DFT results

formula  case  method  remark  core-electron binding energy shift ΔCEBE of Ga 2p from the Ga mean in the defect-free film [eV]
non-crystalline In-Ga oxide of metal composition In:Ga = 1:5  Ga atom (neighbours O at 1.82, 1.83 and 1.86 Å; H at 1.61 Å; nearest metal Ga at 3.02 Å; 1.61 Å from the defect) at an O vacancy holding one H (charge +1; as H on metal; the missing O was bonded to 1 In and 2 Ga; nearest metals Ga at 1.7 Å, In at 2.1 Å, Ga at 2.3 Å, Ga at 3.2 Å and Ga at 3.4 Å)  LAK ΔSCF on r2SCAN geometries  not checked against measurements; a learned potential made the glass; without the cell's charged background, about 0.2 eV higher per unit of positive charge  0.48